Calculated properties

LAK + Landauer transport run on Ni-rich antiphase boundary on (1 1 1) with displacement vector 1/2[1 0 0] in fluorite NiSi2 (remark: the same calculation in r2SCAN missed its lab check on pure metals' clean boundaries) finished: resistance-area product = 0.537 fΩ m², average electron reflection coefficient = 22.9 %, G/A (Landauer) = 0.4258 ×10¹⁵ S/m²
r2SCAN meta-GGA run on Σ53 (950)[001] symmetric tilt grain boundary in bcc Mo (remark: not checked against measurements) finished: work of separation = 4.43 J/m2